Simulation summary

We ran LDA on TaMoW3 [I4mm] and found that its enthalpy of formation is -0.08 eV atom⁻¹.